| compound | system | theory | remark | molecular E_ads, negative for exothermic adsorption [eV] |
|---|---|---|---|---|
| non-crystalline SiO2 with 4.1 surface OH groups per square nanometer | H2 adsorbed on a full inhibitor layer of butyltrihydroxysilane (bound by Si(nBu)(OH)3 + H* → SiC4H11O2* + H2O; 2.8 per nm²), 1.45 nm² cell | optB88-vdW//r²SCAN+rVV10 | r2SCAN+rVV10 missed its lab check on layers' densities and losses; one patch of a glass that a learned potential made; the slab has a lower form | -0.13 |
| bare TiN(100) | dicarbonyl(cyclopentadienyl)(ethyl)ruthenium adsorbed on a full inhibitor layer of acetic acid (bound by AcOH → C2H3O2* + ½ H2; 5.6 per nm²), 1.78 nm² cell | optB88-vdW//r²SCAN+rVV10 | not checked against measurements | -0.59 |
| bare Mo(110) surface | MoCl5 adsorbed on a full inhibitor layer of (dimethylamino)dimethyl(octyl)silane (bound by SiMe2(nOct)(NMe2) → SiC12H28N* + ½ H2; 2.6 per nm²), less one molecule per cell,, 1.54 nm² cell | rev-vdW-DF2//r²SCAN+rVV10 | not checked against measurements; the inhibitors move aside, over an unknown barrier | -6.35 |
| bare Ru(10-10) surface | HfCl4 adsorbed on a full inhibitor layer of aniline (bound by aniline → C6H6N* + ½ H2; 3.3 per nm²), less one molecule per cell,, 0.92 nm² cell | optB88-vdW//r²SCAN+rVV10 | not checked against measurements; its electronic state is in doubt; r2SCAN+rVV10's magnetism here may be an artefact | -1.60 |
| a-Si3N4 with 4.3 NH2/nm² and 4.3 NH/nm² | tris(acetylacetonato)iridium adsorbed, 2.33 nm² cell | ωB97M-V//r²SCAN+rVV10 | not checked against measurements; one patch of a glass that a learned potential made; the slab has a lower form | -1.18 |
| bare W(110) surface | ZrCl4 adsorbed on a full inhibitor layer of butanethiol (bound by BuSH → C4H9S* + ½ H2; 6.1 per nm²), less one molecule per cell,, 1.48 nm² cell | r²SCAN+rVV10 | not checked against measurements; it binds more strongly between the inhibitors; the reference layer relaxed to a lower form | -0.52 |
| bare Cu(100) | MoCl5 adsorbed on a full inhibitor layer of aniline (bound by aniline → C6H6N* + ½ H2; 3.9 per nm²), 1.01 nm² cell | r²SCAN+rVV10 | not checked against measurements; it binds more strongly between the inhibitors; the adsorbed precursor is ionized, so this holds only at about one per cell | -1.28 |
| Si0.5Ge0.5(100) whose mixed Si-Ge dimers bear OH on Si and H on Ge, on alternating sides of the row | HfCl4 adsorbed, 1.22 nm² cell | r²SCAN+rVV10 | not checked against measurements; one random arrangement of the alloy | -1.21 |
| amorphous Al2O3 with 7.2 OH per nm² | MoCl5 adsorbed on a full inhibitor layer of (dimethylamino)dimethyl(3,3,3-trifluoropropyl)silane (bound by SiMe2(C2H4CF3)(NMe2) + H* → SiC5H10F3* + C2H7N; 1.8 per nm²), 1.11 nm² cell | r²SCAN+rVV10 | not checked against measurements; one patch of a glass that a learned potential made; the slab has a lower form | -0.85 |
| amorphous HfO2 with 6.7 OH per nm² | HfCl4 adsorbed on a full inhibitor layer of FC6H4NH2 (bound by FC6H4NH2 + OH* → C6H5NF* + H2O; 3.3 per nm²), less one molecule per cell,, 1.19 nm² cell | rev-vdW-DF2//r²SCAN+rVV10 | not checked against measurements; includes a rearrangement of the surface; one patch of a glass that a learned potential made | -2.33 |
| Co native oxide surface model: wurtzite CoO(0001), 5.7 OH/nm², all bridging | MoO2Cl2 adsorbed on a full inhibitor layer of aniline (bound by aniline + OH* → C6H6N* + H2O; 3.6 per nm²), less one molecule per cell,, 1.40 nm² cell | rev-vdW-DF2//r²SCAN+rVV10 | not checked against measurements; includes a rearrangement of the surface; this method nearly closes the oxide's gap | -2.00 |
| bare Co(0001) surface | bis(ethylcyclopentadienyl)ruthenium adsorbed on a full inhibitor layer of acetic acid (bound by AcOH → C2H3O2* + ½ H2; 6.8 per nm²), less one molecule per cell,, 1.47 nm² cell | rev-vdW-DF2//r²SCAN+rVV10 | not checked against measurements | -0.60 |